According to ωB97M-V/C-PCM//B3LYP-D4, aq. HO₂⁻ oxidation of SiH₂(SiH₃)-SiH₃ (Si-Si bond, Si cluster model) (1 M etchant solution, multistep oxidation mechanism, no additional H₂O modeled explicitly) (remark: this method missed its lab check; with so few waters the separated reactants lie too high, so the etchant seems too reactive) has a ΔG of the reactant complex vs. separated reactants (25 °C) of 27.9 kJ mol⁻¹, a G(INT1) − G(separated reactants) at 25 °C with the bond intact of -35.6 kJ mol⁻¹, a second-transition-state Gibbs free energy relative to the reactant asymptote, Si-O forms and Si-O breaks, 25 °C of 1.9 kJ mol⁻¹, a G(INT2, adduct) − G(separated reactants) at 25 °C of -34.7 kJ mol⁻¹, a Gibbs energy of the third transition state relative to the separated reactants (Si-O forms, Si-Si breaks and O-O breaks, 25 °C) of -7.6 kJ/mol and a G_rel of the product complex (25 °C, reference: infinitely separated reactants) of -532.5 kJ mol⁻¹. At the ωB97M-V/SMD//B3LYP-D4 level, F⁻-mediated splitting of InF₂(H₂O)-NHIn(OH)₂(H₂O) (InN model cluster) at its In–N bond under aqueous conditions (plus 3 explicit H2O, etchant conc. 1 M, route beginning with attachment of the incoming group to the metal) (remark: this method missed its lab check; includes the metal's uptake of water; the metal may hold too few waters; forms with a further bridge, which can be much lower, were left out) shows a ΔG of the reactant complex vs. separated reactants (25 °C) of -42.0 kJ mol⁻¹, a Gibbs free energy of the first transition state (In-F bond formation) relative to the separated reactants at 25 °C of -12.3 kJ mol⁻¹, a ΔG(separated reactants → intermediate) at 25 °C, with the bond still intact and a new ligand other than water on the metal of -51.2 kJ mol⁻¹, a ΔG of TS2 vs. separated reactants (In–N cleavage, 25 °C) of 25.4 kJ mol⁻¹ and a G_rel of the product complex (25 °C, reference: infinitely separated reactants) of -57.3 kJ mol⁻¹. According to ωB97M-V/SMD//B3LYP-D4, Ti–N bond cleavage in Ti(OH)₃-NH₂ (a cluster model of an oxidized titanium nitride surface) by H₃PO₄ in aqueous solution (plus 3 explicit H2O, etchant conc. 1 M, route beginning with attachment of the incoming group to the metal) (remark: this method missed its lab check; includes the metal's uptake of water; the metal may hold too few waters) has a ΔG of the reactant complex vs. separated reactants (25 °C) of -36.9 kJ mol⁻¹, a ΔG(separated reactants → intermediate) at 25 °C, with the bond still intact and a new ligand other than water on the metal of -61.1 kJ mol⁻¹, a Gibbs free energy of TS2 (Ti–N bond cleavage with H transfer) relative to the separated reactants at 25 °C of -17.4 kJ mol⁻¹ and a G_rel of the product complex (25 °C, reference: infinitely separated reactants) of -67.7 kJ mol⁻¹. At the r2SCAN-D4/SMD//B3LYP-D4 level, the aqueous cleavage of the Ge-Ge bond of Ge(GeH3)(OH)2-GeH3 (a cluster model of germanium) by HF2⁻ (1 further explicit water, etchant at 1 mol/L, associative path) (remark: this method missed its lab check; with so few waters the separated reactants lie too high, so the etchant seems too reactive) shows a ΔG of the reactant complex vs. separated reactants (25 °C) of 10.4 kJ mol⁻¹, a Gibbs free energy of the first transition state (Ge-F bond formation) relative to the separated reactants at 25 °C of 54.3 kJ mol⁻¹, a free-energy difference at 25 °C (first intermediate, an adduct, minus separated reactants) of 31.3 kJ mol⁻¹, a Gibbs energy change from the separated reactants to transition state 2 (Ge–Ge bond scission) at 25 °C of 105.7 kJ mol⁻¹, a Gibbs free energy of the second intermediate (bond cleaved, new group on the central atom) relative to the separated reactants at 25 °C of 103.3 kJ mol⁻¹ and a free energy of the third transition state (2 hydrogen transfers) relative to the isolated reactants at 25 °C of 95.2 kJ mol⁻¹. At the ωB97M-V/SMD//B3LYP-D4 level, Si nitride Si-N scission by HF (Si(NH₂)₃-NH₂ cluster, aqueous phase) (with 6 extra explicit water molecules and 1 M etchant, via an associative route) (remark: this method missed its lab check) shows a ΔG of the reactant complex vs. separated reactants (25 °C) of -13.0 kJ mol⁻¹, a Gibbs free energy of the first transition state (Si-F bond formation) relative to the separated reactants at 25 °C of 12.0 kJ mol⁻¹, a relative Gibbs energy of the intermediate adduct (25 °C, separated reactants taken as zero) of -47.6 kJ mol⁻¹, a ΔG of TS2 vs. separated reactants (Si–N cleavage, 25 °C) of -28.2 kJ mol⁻¹ and a G_rel of the product complex (25 °C, reference: infinitely separated reactants) of -97.2 kJ mol⁻¹. According to PBE0-D3(BJ)/SMD//B3LYP-D4, acid hydrolysis of the Sn–O bond in the SnO cluster model Sn(OH)-OSnOH by aqueous H₃O⁺ (3 more waters included explicitly, 1 mol dm⁻³ etchant, proceeds by hydrolysis) (remark: this method missed its lab check; includes the metal's uptake of water; the metal may hold too few waters; forms with a further bridge, which can be much lower, were left out) has a ΔG of the reactant complex vs. separated reactants (25 °C) of -107.7 kJ mol⁻¹ and a G_rel of the product complex (25 °C, reference: infinitely separated reactants) of -94.4 kJ mol⁻¹. According to LC-ωPBE-D3(BJ)/SMD//B3LYP-D4, the aqueous oxidation of the Si-H bond of SiH-H on an edge of a ten-atom cage cut from silicon and capped with H, as on a (100) face (a cluster model of silicon) by H2SO5 (3 additional explicit water molecules, 1 M preassociated etchant, single-step oxidation) (remark: this method missed its lab check) has a ΔG of the reactant complex vs. separated reactants (25 °C) of 28.2 kJ mol⁻¹, a Gibbs free energy of activation from the separated reactants, Si–O and H–O forming, Si–H and O–O breaking, H transferred, T = 25 °C of 153.8 kJ mol⁻¹ and a G_rel of the product complex (25 °C, reference: infinitely separated reactants) of -410.6 kJ mol⁻¹. At the ωB97M-V/C-PCM//B3LYP-D4 level, the oxidation of SiH(OH)₂-SiH₃ (a cluster analogue of silicon) at its Si-Si linkage by H₂O₂ plus NH₃ in aqueous media (1 mol dm⁻³ preassociated etchant, 3 further water molecules treated explicitly, oxidation in more than one elementary step) (remark: this method missed its lab check) shows a ΔG of the reactant complex vs. separated reactants (25 °C) of 24.6 kJ mol⁻¹, a Gibbs free energy of the first transition state (Si-O bond formation) relative to the separated reactants at 25 °C of 46.7 kJ mol⁻¹, a relative Gibbs energy of the intermediate adduct (25 °C, separated reactants taken as zero) of 35.2 kJ mol⁻¹, a relative free energy ΔG of transition state 2 (2 H transfers accompanying Si–O formation and rupture of Si–Si and O–O) at 25 °C with the separated reactants taken as zero of 46.1 kJ mol⁻¹ and a G_rel of the product complex (25 °C, reference: infinitely separated reactants) of -531.4 kJ mol⁻¹. According to ωB97M-V/SMD//B3LYP-D4, Si-H oxidation at an edge SiH-H site of an H-terminated Si₁₀ cluster model of Si(100), by aqueous H₂O₂/NH₃ (1 mol dm⁻³ preassociated etchant, 3 further water molecules treated explicitly, oxidation in more than one elementary step) (remark: this method missed its lab check) has a ΔG of the reactant complex vs. separated reactants (25 °C) of 30.0 kJ mol⁻¹, a Gibbs free energy of the first transition state (Si-O bond formation) relative to the separated reactants at 25 °C of 65.5 kJ mol⁻¹, a relative Gibbs energy of the intermediate adduct (25 °C, separated reactants taken as zero) of 48.5 kJ mol⁻¹ and a G_rel of the product complex (25 °C, reference: infinitely separated reactants) of -387.6 kJ mol⁻¹. According to ωB97M-V/SMD//B3LYP-D4, Hf-O bond breaking by HF(aq) in HfO₂ modeled as a Hf(OH)₃-OHf(OH)₃ cluster (no additional explicit waters, 1 M etchant, path with the incoming group binding the metal first) (remark: this method missed its lab check; includes the metal's uptake of water; the metal may hold too few waters; forms with a further bridge, which can be much lower, were left out) has a ΔG of the reactant complex vs. separated reactants (25 °C) of -15.3 kJ mol⁻¹, a Gibbs energy of activation for TS1 measured from the separated reactants (Hf-F formation and H transfer, 25 °C) of -9.5 kJ mol⁻¹, a G(first intermediate) − G(separated reactants) at 25 °C (intermediate with the bond intact and a new non-water group on the metal) of -85.5 kJ mol⁻¹, a ΔG(separated reactants → TS2) at 25 °C (H transfer) of -17.2 kJ mol⁻¹, a Gibbs free energy change at 25 °C from the separated reactants to the second intermediate, with the bond intact and a new non-water ligand on the metal center of -69.0 kJ mol⁻¹ and a G_rel of the product complex (25 °C, reference: infinitely separated reactants) of -20.8 kJ mol⁻¹. At the r2SCAN-D4/SMD//B3LYP-D4 level, acid hydrolysis of the Si-C bond of Si(OH)₃-CH₂F by H₃O⁺ in water (cluster model of an as-deposited or plasma-treated low-k film) (with 3 extra explicit water molecules and 1 M etchant, via an associative route) (remark: this method missed its lab check; probably too high, as the hydronium must stay beside the bond) shows a ΔG of the reactant complex vs. separated reactants (25 °C) of 23.0 kJ mol⁻¹, a Gibbs free energy of the first transition state (Si-O bond formation) relative to the separated reactants at 25 °C of 61.3 kJ mol⁻¹, a relative Gibbs energy of the intermediate adduct (25 °C, separated reactants taken as zero) of 54.4 kJ mol⁻¹, a G_rel of TS2 (Si–C scission + 2 H transfers, 25 °C, zero at isolated reactants) of 176.3 kJ mol⁻¹ and a G_rel of the product complex (25 °C, reference: infinitely separated reactants) of -77.1 kJ mol⁻¹. According to ωB97M-V/C-PCM//B3LYP-D4, breaking of the Zr–O bond in the ZrO₂ model compound Zr(OH)₃-OZr(OH)₃ by the HO₂⁻ ion (its O–O bond remaining unbroken) under aqueous conditions (plus 3 explicit H2O, etchant conc. 1 M, route beginning with attachment of the incoming group to the metal) (remark: this method missed its lab check; includes the metal's uptake of water; the metal may hold too few waters; forms with a further bridge, which can be much lower, were left out) has a ΔG of the reactant complex vs. separated reactants (25 °C) of -142.0 kJ mol⁻¹, a Gibbs free energy of the first transition state (Zr-O bond formation) relative to the separated reactants at 25 °C of -128.6 kJ mol⁻¹, a G(first intermediate) − G(separated reactants) at 25 °C (intermediate with the bond intact and a new non-water group on the metal) of -180.2 kJ mol⁻¹, a Gibbs free energy change at 25 °C from the separated reactants to the second intermediate, with the bond intact and a new non-water ligand on the metal center of -177.5 kJ mol⁻¹, a free energy of the H-transfer transition state TS3 relative to the isolated reactants at 25 °C of -138.8 kJ mol⁻¹ and a free-energy change from the separated reactants to the third intermediate at 25 °C (scissile bond intact, incoming non-water group coordinated to the metal) of -192.9 kJ mol⁻¹. At the LC-ωPBE-D3(BJ)/SMD//B3LYP-D4 level, HF/H₃O⁺-mediated cleavage of the Hf–N bond in aqueous solution (oxidised hafnium nitride surface modelled as a HfF₃-NH₂ cluster) (with 3 extra waters treated explicitly, 1 mol L⁻¹ preassembled etchant, metal first coordinates the incoming group) (remark: this method missed its lab check; includes the metal's uptake of water; the metal may hold too few waters) shows a ΔG of the reactant complex vs. separated reactants (25 °C) of -169.2 kJ mol⁻¹, a Gibbs energy of activation for TS1 measured from the separated reactants (Hf-F formation and H transfer, 25 °C) of -147.6 kJ mol⁻¹, a ΔG(separated reactants → intermediate) at 25 °C, with the bond still intact and a new ligand other than water on the metal of -191.3 kJ mol⁻¹, a Gibbs energy change from the separated reactants to transition state 2 (Hf–N bond scission accompanied by 2 hydrogen transfers) at 25 °C of -138.9 kJ mol⁻¹ and a G_rel of the product complex (25 °C, reference: infinitely separated reactants) of -240.6 kJ mol⁻¹. According to ωB97M-V/C-PCM//B3LYP-D4, Cd–Te bond cleavage in Cd(OH)(H₂O)₂-TeH (a cluster model of CdTe) by OH⁻ in aqueous solution (3 more waters included explicitly, 1 mol dm⁻³ etchant, proceeds by hydrolysis) (remark: this method missed its lab check; a structure keeps a stray imaginary mode; includes the metal's uptake of water; the metal may hold too few waters) has a ΔG of the reactant complex vs. separated reactants (25 °C) of -45.6 kJ mol⁻¹, a ΔG‡ (Cd–Te cleavage, 25 °C, vs. separated reactants) of 23.1 kJ mol⁻¹ and a G_rel of the product complex (25 °C, reference: infinitely separated reactants) of 18.9 kJ mol⁻¹. According to ωB97M-V/C-PCM//B3LYP-D4, the aqueous cleavage of the Si-O bond of SiF-O at a corner of the prism Si6O9, on the edge between its two triangles, whose other corners bear H (a cluster model of SiO2) by HF2⁻ (with 3 extra explicit water molecules and 1 M etchant, via an associative route) (remark: this method missed its lab check) has a ΔG of the reactant complex vs. separated reactants (25 °C) of 35.6 kJ mol⁻¹, a Gibbs free energy of the first transition state (Si-F bond formation) relative to the separated reactants at 25 °C of 41.4 kJ mol⁻¹, a free-energy difference at 25 °C (first intermediate, an adduct, minus separated reactants) of 14.0 kJ mol⁻¹, a ΔG_TS2 (Si-F bond forming + H transfer, T = 25 °C, relative to the free reactants) of 27.4 kJ mol⁻¹, a G(INT2, adduct) − G(separated reactants) at 25 °C of 26.5 kJ mol⁻¹ and a G(INT3, adduct) − G(separated reactants) at 25 °C of 3.7 kJ mol⁻¹. At the LC-ωPBE-D3(BJ)/SMD//B3LYP-D4 level, the oxidation of the Si–Ge linkage in the SiGe model compound SiF₃–Ge(GeH₃)₃ with AcOOH in H2O (extra explicit H2O: 3, etchant: 1 mol/L, reaction type: multistep oxidation) (remark: this method missed its lab check) shows a ΔG of the reactant complex vs. separated reactants (25 °C) of 28.4 kJ mol⁻¹, a Gibbs energy of activation for TS1 measured from the separated reactants (Si-O formation and H transfer, 25 °C) of 35.3 kJ mol⁻¹, a free-energy difference at 25 °C (first intermediate, an adduct, minus separated reactants) of 27.7 kJ mol⁻¹, a Gibbs free energy of TS2 (Si–O bond formation) relative to the separated reactants at 25 °C of 52.2 kJ mol⁻¹, a G(INT2, adduct) − G(separated reactants) at 25 °C of 24.5 kJ mol⁻¹ and a Gibbs energy of the third transition state relative to the separated reactants (Ge-O forms, Si-Ge breaks and O-O breaks, 25 °C) of 55.3 kJ/mol. At the PBE0-D3(BJ)/SMD//B3LYP-D4 level, the cleavage of the Si–N bond in the silicon nitride model cluster Si(NH₂)F₂-N(SiH₃)₂ by aqueous HF₂⁻ in the presence of NH₄⁺ (explicit solvation by 3 extra waters, 1 molar etchant in preassociated form, associative channel) (remark: this method missed its lab check) shows a ΔG of the reactant complex vs. separated reactants (25 °C) of 27.4 kJ mol⁻¹, a free-energy difference at 25 °C (first intermediate, an adduct, minus separated reactants) of -1.0 kJ mol⁻¹, a ΔG(separated reactants → TS2) at 25 °C (H transfer) of -1.5 kJ mol⁻¹, a G(INT2, adduct) − G(separated reactants) at 25 °C of -22.4 kJ mol⁻¹, a Gibbs energy ΔG of transition state 3 (silicon–fluorine bond formation) at 25 °C with respect to the reactants at infinite separation of -4.6 kJ mol⁻¹ and a G(INT3, adduct) − G(separated reactants) at 25 °C of -61.8 kJ mol⁻¹. According to ωB97M-V/SMD//B3LYP-D4, the aqueous oxidation of the Zn-Te bond of Zn(OH)(H2O)2-TeH (a cluster model of ZnTe) by H2O2 (3 further explicit waters, etchant at 1 mol/L, multistep oxidation) (remark: this method missed its lab check; includes the metal's uptake of water; the metal may hold too few waters) has a ΔG of the reactant complex vs. separated reactants (25 °C) of -2.6 kJ mol⁻¹, a Gibbs energy of activation for TS1 measured from the separated reactants (Zn-O formation and H transfer, 25 °C) of 32.6 kJ mol⁻¹, a ΔG(separated reactants → intermediate) at 25 °C, with the bond still intact and a new ligand other than water on the metal of 0.8 kJ mol⁻¹ and a G_rel of the product complex (25 °C, reference: infinitely separated reactants) of -194.3 kJ mol⁻¹. According to LC-ωPBE-D3(BJ)/SMD//B3LYP-D4, aq. HO₂⁻ oxidation of Si(OH)₃-SiH₂SiH₃ (Si-Si bond, Si cluster model) (extra explicit H2O: 3, etchant: 1 mol/L, reaction type: multistep oxidation) (remark: this method missed its lab check) has a ΔG of the reactant complex vs. separated reactants (25 °C) of -17.2 kJ mol⁻¹, a Gibbs free energy of the first transition state (Si-O bond formation) relative to the separated reactants at 25 °C of 20.4 kJ mol⁻¹, a relative Gibbs energy of the intermediate adduct (25 °C, separated reactants taken as zero) of 6.7 kJ mol⁻¹, a relative Gibbs energy of TS2 at 25 °C (forming Si-O, breaking Si-Si and O-O, transferring H, separated reactants = 0) of 47.0 kJ mol⁻¹ and a G_rel of the product complex (25 °C, reference: infinitely separated reactants) of -536.3 kJ mol⁻¹. According to LC-ωPBE-D3(BJ)/SMD//B3LYP-D4, the aqueous hydrolysis of the silicon model compound SiF₃-SiH(SiH₃)₂ at the Si-Si bond (pure water, 3 explicit water molecules added, via the associative pathway) (remark: this method missed its lab check) has a ΔG of the reactant complex vs. separated reactants (25 °C) of 22.2 kJ mol⁻¹, a Gibbs free energy of the first transition state (Si-O bond formation) relative to the separated reactants at 25 °C of 26.7 kJ mol⁻¹, a free-energy difference at 25 °C (first intermediate, an adduct, minus separated reactants) of 6.6 kJ mol⁻¹, a Gibbs free energy of TS2 (Si–O bond formation) relative to the separated reactants at 25 °C of 39.8 kJ mol⁻¹, a G(INT2, adduct) − G(separated reactants) at 25 °C of 24.9 kJ mol⁻¹ and a Gibbs free energy of TS3 (Si-O bond cleavage and H transfer) relative to the separated reactants at 25 °C of 37.2 kJ mol⁻¹. According to PBE0-D3(BJ)/SMD//B3LYP-D4, the cleavage of the Si-P bond of Si(OH)₃-PH₂ by water in aqueous solution, with phosphorus-doped silicon represented by this cluster (pure water, 3 explicit water molecules added, via the associative pathway) (remark: this method missed its lab check) has a ΔG of the reactant complex vs. separated reactants (25 °C) of 6.4 kJ mol⁻¹, a Gibbs free energy of the first transition state (Si-O bond formation) relative to the separated reactants at 25 °C of 60.0 kJ mol⁻¹, a free-energy difference at 25 °C (first intermediate, an adduct, minus separated reactants) of 53.6 kJ mol⁻¹, a Gibbs free energy of TS2 (Si–P bond cleavage with H transfer) relative to the separated reactants at 25 °C of 83.0 kJ mol⁻¹, a Gibbs free energy of the second intermediate (bond cleaved, new group on the central atom) relative to the separated reactants at 25 °C of 51.3 kJ mol⁻¹ and a free energy of the H-transfer transition state TS3 relative to the isolated reactants at 25 °C of 61.6 kJ mol⁻¹. According to r2SCAN-D4/SMD//B3LYP-D4, the aqueous cleavage of the Ge-Si bond of GeH2(SiH3)-SiH3 (a cluster model of SiGe) by F⁻ (no further explicit waters, etchant at 1 mol/L, direct path with no adduct) (remark: this method missed its lab check; with so few waters the separated reactants lie too high, so the etchant seems too reactive) has a ΔG of the reactant complex vs. separated reactants (25 °C) of 15.2 kJ mol⁻¹ and a G_rel of the product complex (25 °C, reference: infinitely separated reactants) of 83.8 kJ mol⁻¹. According to LC-ωPBE-D3(BJ)/SMD//B3LYP-D4, the water-induced splitting of the Si–N linkage of Si(OH)₃-NHSiH₃ (a molecular model of silicon nitride) in aqueous media (without additional explicit water molecules, etchant 1 mol L⁻¹, direct path (no adduct)) (remark: this method missed its lab check) has a ΔG of the reactant complex vs. separated reactants (25 °C) of 10.2 kJ mol⁻¹, a Gibbs free energy of the transition state (Si–O formation, Si–N cleavage) relative to the separated reactants at 25 °C of 131.6 kJ mol⁻¹ and a G_rel of the product complex (25 °C, reference: infinitely separated reactants) of -17.1 kJ mol⁻¹. According to LC-ωPBE-D3(BJ)/SMD//B3LYP-D4, the aqueous cleavage of the Si-O bond of SiF-O at a corner of the cube Si8O12, whose other corners bear H (a cluster model of SiO2) by water (helped by H3PO4) (3 further explicit waters, etchant at 1 mol/L, associative path) (remark: this method missed its lab check) has a ΔG of the reactant complex vs. separated reactants (25 °C) of 19.2 kJ mol⁻¹, a Gibbs energy of activation for TS1 measured from the separated reactants (Si-O formation and H transfer, 25 °C) of 67.9 kJ mol⁻¹, a relative Gibbs energy of the intermediate adduct (25 °C, separated reactants taken as zero) of 63.2 kJ mol⁻¹, a Gibbs energy change from the separated reactants to transition state 2 (Si–O bond scission accompanied by 2 hydrogen transfers) at 25 °C of 67.4 kJ mol⁻¹ and a G_rel of the product complex (25 °C, reference: infinitely separated reactants) of 21.5 kJ mol⁻¹. At the PBE0-D3(BJ)/SMD//B3LYP-D4 level, the wet-etch step in which aqueous OH⁻ breaks the Si-H bond of the silicon model cluster Si(SiH₃)₃-H (with 2 extra explicit water molecules and 1 M etchant, via an associative route) (remark: this method missed its lab check) shows a ΔG of the reactant complex vs. separated reactants (25 °C) of 31.8 kJ mol⁻¹, a Gibbs free energy of the first transition state (Si-O bond formation) relative to the separated reactants at 25 °C of 44.7 kJ mol⁻¹, a free-energy difference at 25 °C (first intermediate, an adduct, minus separated reactants) of 24.5 kJ mol⁻¹, a ΔG of TS2 vs. separated reactants (Si–H cleavage, 25 °C) of 62.1 kJ mol⁻¹, a Gibbs free energy of the second intermediate (bond cleaved, new group on the central atom) relative to the separated reactants at 25 °C of 47.7 kJ mol⁻¹ and a G_rel of the product complex (25 °C, reference: infinitely separated reactants) of -44.0 kJ mol⁻¹. According to ωB97M-V/C-PCM//B3LYP-D4, Cl⁻-mediated splitting of WO₂(OH)-OWO₂OH (WO₃ model cluster) at its W–O bond under aqueous conditions (plus 3 explicit H2O, etchant conc. 1 M, route beginning with attachment of the incoming group to the metal) (remark: this method missed its lab check; includes the metal's uptake of water; the metal may hold too few waters; forms with a further bridge, which can be much lower, were left out) has a ΔG of the reactant complex vs. separated reactants (25 °C) of -68.3 kJ mol⁻¹, a Gibbs free energy of the first transition state (W-Cl bond formation) relative to the separated reactants at 25 °C of -77.0 kJ mol⁻¹, a ΔG(separated reactants → intermediate) at 25 °C, with the bond still intact and a new ligand other than water on the metal of -94.1 kJ mol⁻¹ and a G_rel of the product complex (25 °C, reference: infinitely separated reactants) of -37.7 kJ mol⁻¹. According to r2SCAN-D4/SMD//B3LYP-D4, Si-O bond breaking by HF(aq) in SiO₂ modeled as a Si(OH)₃-OSi(OH)₃ cluster (with 2 extra explicit water molecules and 1 M etchant, via an associative route) (remark: this method missed its lab check) has a ΔG of the reactant complex vs. separated reactants (25 °C) of -0.9 kJ mol⁻¹, a Gibbs energy of activation for TS1 measured from the separated reactants (Si-F formation and H transfer, 25 °C) of 47.2 kJ mol⁻¹, a free-energy difference at 25 °C (first intermediate, an adduct, minus separated reactants) of 29.5 kJ mol⁻¹, a G(INT2, adduct) − G(separated reactants) at 25 °C of 30.4 kJ mol⁻¹, a TS3 free energy vs. free reactants (Si-O bond rupture, 25 °C) of 32.7 kJ mol⁻¹ and a G_rel of the product complex (25 °C, reference: infinitely separated reactants) of 0.2 kJ mol⁻¹. According to ωB97M-V/SMD//B3LYP-D4, aqueous Si–C bond cleavage in the low-k SiCOH model cluster Si(OSiH₃)₂(OH)–CH₃ by H2O with the assistance of ethylenediamine (with 3 extra explicit water molecules and 1 M etchant, via an associative route) (remark: this method missed its lab check) has a ΔG of the reactant complex vs. separated reactants (25 °C) of 12.6 kJ mol⁻¹, a Gibbs energy of activation for TS1 measured from the separated reactants (Si-O formation and H transfer, 25 °C) of 56.9 kJ mol⁻¹, a relative Gibbs energy of the intermediate adduct (25 °C, separated reactants taken as zero) of 45.3 kJ mol⁻¹, a ΔG(isolated reactants → transition state 2) for Si–C cleavage accompanied by H transfer at 25 °C of 153.0 kJ mol⁻¹ and a G_rel of the product complex (25 °C, reference: infinitely separated reactants) of -86.2 kJ mol⁻¹. At the LC-ωPBE-D3(BJ)/SMD//B3LYP-D4 level, the aqueous cleavage of the Si-O bond of SiF3-OSiH3 (a cluster model of SiO2) by H3PO4 (1 further explicit water, etchant at 1 mol/L, associative path) (remark: this method missed its lab check) shows a ΔG of the reactant complex vs. separated reactants (25 °C) of 26.5 kJ mol⁻¹, a free-energy difference at 25 °C (first intermediate, an adduct, minus separated reactants) of 15.4 kJ mol⁻¹, a Gibbs free energy of TS2 (Si–O bond formation) relative to the separated reactants at 25 °C of 42.4 kJ mol⁻¹, a G(INT2, adduct) − G(separated reactants) at 25 °C of 31.0 kJ mol⁻¹, a G(INT3, adduct) − G(separated reactants) at 25 °C of 33.7 kJ mol⁻¹ and a G(TS4) − G(separated reactants) for H transfer at 25 °C of 39.8 kJ mol⁻¹. According to LC-ωPBE-D3(BJ)/SMD//B3LYP-D4, the aqueous cleavage of the Si-Si bond of SiH(SiH3)2-SiH3 (a cluster model of silicon) by F⁻ (2 further explicit waters, etchant at 1 mol/L, associative path) (remark: this method missed its lab check) has a ΔG of the reactant complex vs. separated reactants (25 °C) of 31.4 kJ mol⁻¹, a Gibbs free energy of the first transition state (Si-F bond formation) relative to the separated reactants at 25 °C of 58.1 kJ mol⁻¹, a free-energy difference at 25 °C (first intermediate, an adduct, minus separated reactants) of 54.0 kJ mol⁻¹, a Gibbs energy change from the separated reactants to transition state 2 (Si–Si bond scission) at 25 °C of 118.7 kJ mol⁻¹, a Gibbs free energy of the second intermediate (bond cleaved, new group on the central atom) relative to the separated reactants at 25 °C of 104.8 kJ mol⁻¹ and a free energy of the third transition state (Si–O bond forming, hydrogen transfer) with respect to the isolated reactants at 25 °C of 114.7 kJ mol⁻¹. According to PBE0-D3(BJ)/SMD//B3LYP-D4, the aqueous PAA + HF oxidation of the Ge–Si bond of GeH(SiH₃)₂–SiH₃, a SiGe cluster model (3 additional explicit water molecules, 1 M preassociated etchant, single-step oxidation) (remark: this method missed its lab check) has a ΔG of the reactant complex vs. separated reactants (25 °C) of 24.5 kJ mol⁻¹, a Gibbs energy of the transition state relative to the separated reactants (Ge-O forms, Si-O forms, Ge-Si breaks, O-O breaks and 4 H transfers, 25 °C) of 103.7 kJ mol⁻¹ and a G_rel of the product complex (25 °C, reference: infinitely separated reactants) of -378.0 kJ mol⁻¹. At the r2SCAN-D4/SMD//B3LYP-D4 level, the H₂O₂-induced oxidation in water of the In–P linkage in an In(OH)₂(H₂O)–PH₂ cluster representing InP (extra explicit H2O: 4, etchant: 1 mol/L, reaction type: multistep oxidation) (remark: this method missed its lab check; includes the metal's uptake of water; the metal may hold too few waters) shows a ΔG of the reactant complex vs. separated reactants (25 °C) of -27.9 kJ mol⁻¹, a ΔG_TS1 relative to infinitely separated reactants (P-O made, O-O broken, 2 H transferred), 25 °C of 40.3 kJ mol⁻¹, a ΔG(INT1) relative to the separated reactants, bond intact and no new ligand but water on the metal after oxidant cleavage, 25 °C of -347.4 kJ mol⁻¹, a G(TS2, 2 H transfers) − G(separated reactants) at 25 °C of -323.7 kJ mol⁻¹, a free energy of the second intermediate with respect to the isolated reactants (bond unbroken, oxidant already split, no added non-aqua ligand on the metal), 25 °C of -316.6 kJ mol⁻¹ and a TS3 free energy vs. free reactants (In-P bond rupture, 25 °C) of -303.0 kJ mol⁻¹.